Calculated properties

formula & symmetry & system & method & result & expt. \\
\hline
Fe & Fm-3m & - & r²SCAN & largest single-site spin moment (m$_{max}$) 2.622 μ_B & Fe (γ (fcc), Fm-3m): ordered moment 0.7 μB (for Fe, approximate, metastable γ-Fe at low temperature) \\
TiSn4S5Se5 & Cm & sheet, 2 layers & PET-OMAD-S+D3(BJ) (machine-learned potential) & cleavage energy 0.6 J/m^2 & - \\